Simulation summary

| Compound | Symmetry | Case | Method | Remark | Result |
|---|---|---|---|---|---|
| Y₄SiPTe₂ | Imma, no. 74 | - | PET-OMAD-S (machine-learned potential) | - | G_VRH 41.68 GPa; VRH-averaged elastic modulus E 104.2 GPa; isotropic Poisson ratio (VRH) 0.250; speed of sound (longitudinal, polycrystalline) 4.796 km/s; polycrystalline transverse sound velocity 2.768 km/s; Debye temperature from elastic constants 310.6 K |
| GeCl3 | R-3 | - | GW (G₀W₀@HSE06) | doubtful: the result may owe much to the strain of another method's geometry | reflectance (589 nm) 6.033 %; refractive index at a wavelength of 589 nm 1.651; refractive index at a wavelength of 193 nm 1.916; extinction coefficient at 193 nm 0.000 |
| MgCdHg₄S₂Se₄ | P1, no. 1 | - | DFT-HSE06 | - | theoretical electronic band gap 0.84 eV |
| C₁₀H₄N₄S₄ | P2₁/c, no. 14 | - | DFT-r2SCAN | doubtful: it includes the strain energy of another functional's geometry | formation energy 0.10 eV/atom |
| Cu₂In₂SSe₃ | P1, no. 1 | - | DFT-PBEsol | - | formation energy -0.43 eV/atom |
| Ti₃S₃Se₂Te | P3m1, no. 156 | - | MS1 | - | electronic density of states near the Fermi level (within about 0.2 eV) 0.275 states/eV per atom |
| Pt₃Al | I4/mcm, no. 140 | - | DFT-r2SCAN | - | theoretical electronic band gap 0.00 eV |
| PdGe | F-43m | - | PBEsol+DMFT | - | max. long-lived d moment (PM state) 0.000 μB; largest instantaneous d-shell magnetic moment 0.778 μB; mass enhancement m*/m 1.012 |
| BaLaPd₂P₂ | P3̄m1, no. 164 | - | DFT-r2SCAN | - | volume per atom 22.8 Å3/atom |
| CoPtGeSi₃ | R3m, no. 160 | - | DFT-r2SCAN | - | incompressibility 162 GPa |
| C₄H₃N₃ | Pc, no. 7 | +4.5% [001] uniaxial strain, lateral dimensions fixed | HSE06+D3 | doubtful | average electron effective mass 3.45 m_e |
| NaSrHfNbO₆ | F4̄3m, no. 216 | - | DFT-r2SCAN | - | formation energy -3.25 eV/atom |